## ZrO2/SiO2 gate stack on Si(001), O atom (bonded to 2 Si at 1.63 to 1.64 Å with an angle of 166°; 2.8 Å from the defect's centre; 2.8 Å into the amorphous SiO2 from the Si/SiO2 interface at the channel's upper face) at interstitial H (charge 0; spin moment 1 μB; 1.3 Å into the amorphous SiO2 from the Si/SiO2 interface at the channel's upper face) in a stack
HSE06 results
remark: one small model of the interface
IAO atomic charge of oxygen in the electronic ground state: -0.92 e

## Si(001)-(2×1) surface terminated with hydrogen except at the reaction site, band of the B-Cl stretch of Cl bonded to B (mixed with the Si-B stretch of B bonded to two Cl and Si; one mode per cell) at the reacting site after the step BCl3(g) → BCl2* + Cl* (at the two atoms of one dimer (bare Si and bare Si)), 2.4 nm² surface cell
r²SCAN+rVV10 results
remark: the product may have lower forms
contrib. of named motion to band: 51 %

## protonolysis reaction SnH3(CH3)(g) + H2(g) → SnH4(g) + CH4(g)
transition-state theory with Eckart tunneling on PW6B95-D3(BJ)//ωB97X-D3(BJ) results
remark: the same calculation in ωB97M-V missed its lab check on rates
log₁₀ of the rate coefficient in cm³ molecule⁻¹ s⁻¹ at 100 °C in the high-pressure limit: -48.9
log₁₀ of the rate coefficient in cm³ molecule⁻¹ s⁻¹ at 200 °C in the high-pressure limit: -42.3
log₁₀ of the rate coefficient in cm³ molecule⁻¹ s⁻¹ at 300 °C in the high-pressure limit: -37.2
log₁₀ of the rate coefficient in cm³ molecule⁻¹ s⁻¹ at 400 °C in the high-pressure limit: -33.4

## amorphous oxide of Ga and Zn in the atomic ratio 1:1, O atom (neighbours Ga at 1.85 Å (which has 4 O), Zn at 1.87 Å (3 O), Zn at 1.95 Å (4 O); 3.61 Å from the defect) at an O vacancy holding one H (charge 0; as H on metal; the missing O was bonded to 2 Ga and 2 Zn; nearest metals Ga at 1.7 Å, Ga at 1.9 Å, Zn at 2.2 Å, Zn at 2.4 Å and Zn at 3.5 Å)
LAK on r²SCAN geometries results
remark: a learned potential made the glass; this form is never the stable one in HSE06
local s spin magnetization inside the PAW sphere: 0.007 electrons
p-orbital spin population in the atom's PAW sphere: 0.058 electrons